DFT results

- Y₂IrAuC [P4/mmm, No. 123]: DFT (r2SCAN) intensity reflection coefficient at 450 nm 43 %, intensity reflection coefficient at 550 nm 47 %, intensity reflection coefficient at 633 nm 50 %, intensity reflection coefficient at 650 nm 50 %
- Cu₃AsS₄ [P-43m, No. 215]: DFT (r2SCAN) intensity reflection coefficient at 450 nm 25 %, intensity reflection coefficient at 550 nm 29 %, intensity reflection coefficient at 633 nm 30 %, intensity reflection coefficient at 650 nm 30 %
- LaRhSi [P2₁/c, No. 14]: DFT (r2SCAN) intensity reflection coefficient at 450 nm 50 %, intensity reflection coefficient at 550 nm 51 %, intensity reflection coefficient at 633 nm 51 %, intensity reflection coefficient at 650 nm 50 %
- La₂PdCu₄Ga₃ [P-4m2, No. 115]: DFT (r2SCAN) intensity reflection coefficient at 450 nm 51 %, intensity reflection coefficient at 550 nm 56 %, intensity reflection coefficient at 633 nm 63 %, intensity reflection coefficient at 650 nm 62 %